| compound | system | method | remark | shortest adsorbate–surface H–Mo distance [Å] |
|---|---|---|---|---|
| SiH4 adsorbed on the Mo(110)(2×1)-O surface with O in threefold hollows at 1/2 ML | coverage 0.89 per nm², intact | rev-vdW-DF2 | at best metastable, as a reacted form is lower in r2SCAN+rVV10 | 2.01 |